Simulation summary

With DFT-HSE06, we obtain for a vacancy of O next to interstitial H in hexagonal La2O3 (P-3m1) (charge -3, spin 1, on the O site with 4 La at a mean 2.39 Å, about C3v symmetry, nucleus: La with 7 O at 2.34 to 2.76 Å, 4.02 Å from the atom with the most spin, mean of 6 alike) (remark: hardly checked against measurements for such a metal; not fully relaxed; the orbital term is left out, and may be large; the isotropic part lacks core polarization) an isotropic part of the ¹³⁹La hyperfine tensor of 2.90 MHz and a lanthanum-139 axial hyperfine parameter b (with A∥ = a + 2b) of 0.12 MHz. With DD-PBE0 on HSE06 geometries, we obtain for La on the Hf site next to S on the O site (La_Hf–S_O) in monoclinic HfO2 (P21/c, #14) (charge 0, spin 1/2, on the O site with 3 Hf at a mean 2.08 Å, about C1 symmetry, nucleus: La with 6 O at 2.24 to 2.45 Å and 1 S at 2.94 Å, part of the defect, 2.94 Å from the atom with the most spin) (remark: this charge is never the stable one; the isotropic part lacks core polarization) an isotropic part of the ¹³⁹La hyperfine tensor of 47.3 MHz and a lanthanum-139 axial hyperfine parameter b (with A∥ = a + 2b) of 16.3 MHz. With r2SCAN on HSE06 geometries, we obtain for La on the Hf site next to N on the O site (La_Hf–N_O) in HfZrO4 (Pc, #7) (polar orthorhombic phase, Hf and Zr in alternate (001) planes, charge +1, spin 1/2, on the O site with 2 Hf and 2 Zr at a mean 2.19 Å, about C1 symmetry, nucleus: La with 7 O at 2.27 to 2.77 Å and 1 N at 2.64 Å, part of the defect, 2.64 Å from the atom with the most spin) (remark: this charge is never the stable one; the isotropic part lacks core polarization) an isotropic part of the ¹³⁹La hyperfine tensor of -11.9 MHz and a lanthanum-139 axial hyperfine parameter b (with A∥ = a + 2b) of -3.05 MHz.